{"formula": "TiAl2Si", "sg": "I-4m2", "xc": "r²SCAN", "magnetic moment [Bohr magnetons per atom]": 0.0}